Simulation summary

[vdW-DF-cx] AlB2AsPSb (Cm, #8) (remark: doubtful: it includes the strain energy of another functional's geometry): energy of mixing ΔE_mix (reference states: AlB2P2Sb and AlB2As2Sb, both in space group P3m1) = 0.698 meV atom⁻¹